Calculated properties

rock-salt rubidium iodide (Fm-3m, #225) / r²SCAN+rVV10 / energy required to separate the solid into free neutral atoms: 2.85 eV atom⁻¹; vs expt.: cohesive energy 125.5 kcal/mol (298 K)
triiron phosphide (I-4, #82) / BEEF-vdW / ΔH_f: -0.32 eV atom⁻¹; vs expt.: formation enthalpy -164 kJ/mol (298 K)